Computed values

2×1-reconstructed (100) face of silicon with each row consisting of identically oriented NH2–Si–Si–H dimers, band of the antisymmetric Mo-O stretch of O bonded to Mo (one mode per cell) at the reacting site after the step N-H* + MoO2Cl2 → N-MoO2Cl* + HCl, 1.2 nm² cell; r²SCAN+rVV10 (remark: not checked against measurements; this method's intensities are noisy on Si and Ge, and weak ones by twofold or more; the product may have lower forms); infrared intensity per cell for polarization perpendicular to the surface 36 km/mol
otherwise H-covered Ge(110), band of the twist of SiH2 bonded to Ge and Si (mixed with the rock of SiH3 bonded to Si; one mode per cell) at the reacting site after the step Si2H6(g) → Si2H5* + H* (at two bonded surface atoms (bare Ge and bare Ge)), 1.4 nm² cell; PBEsol (remark: not checked against measurements; the product may have lower forms); infrared intensity per cell for polarization perpendicular to the surface 1.2 km/mol
bare AlN(10-10), band of the symmetric C-H stretch of CH3 bonded to Al and Si (one mode per cell) at the reacting site after the step SiMe3(NMe2) → SiMe3* + NMe2*, 0.9 nm² cell; PBEsol (remark: not checked against measurements; the product may have lower forms); infrared intensity per cell for polarization perpendicular to the surface 2.6 km/mol
hydroxylated α-cristobalite SiO2(101) (single silanols, 4.9 OH/nm²), band of the Si-O stretch of OH bonded to Hf and Si (mixed with the motion of the slab's own bonds; one mode per cell) at the reacting site after the step Hf-O-H* + ZrCl4 → Hf-O-ZrCl3* + HCl (earlier: HfCl4 binds at O-H and loses Cl as HCl, then H2O replaces the grafted group's Cl with OH, releasing HCl (three times)), 1.6 nm² cell; r²SCAN+rVV10 (remark: not checked against measurements; the product may have lower forms; less sure, as it couples to atoms that were held); infrared intensity per cell for polarization perpendicular to the surface 9.4 km/mol
hydroxylated monoclinic HfO2(-111), with 2.3 terminal OH and 2.3 bridging OH per nm², band of the rock of CH2 bonded to C and S (mixed with the rock of CH3 bonded to C; one mode per cell) at the reacting site after the step OH* + EtSH → SEt* + H2O, 1.3 nm² cell; PBEsol (remark: not checked against measurements; the product may have lower forms); infrared intensity per cell for polarization perpendicular to the surface 2.8 km/mol
β-Si3N4(0001) with 6.0 F and 6.0 NH per nm², band of the bend of NH bonded to two Si (mixed with the antisymmetric Si-N stretch of NH bonded to two Si; 9 modes per cell), 1.5 nm² cell; PBEsol (remark: not checked against measurements); infrared intensity per cell for polarization perpendicular to the surface 170 km/mol
hydroxylated alpha-Al2O3 (0001) carrying 15.3 × 10¹⁴ bridging OH/cm², band of the bend of OH bonded to two Al (mixed with the bend of OH bonded to two Al and Hf; the 2nd highest in wavenumber of 4 such; 2 modes per cell) at the reacting site after the step O-H* + O-HfCl3* → (O)2HfCl2* + HCl (earlier: HfCl4 binds at O-H and loses Cl as HCl), 1.4 nm² cell; PBEsol (remark: not checked against measurements; the product may have lower forms); infrared intensity per cell for polarization perpendicular to the surface 82 km/mol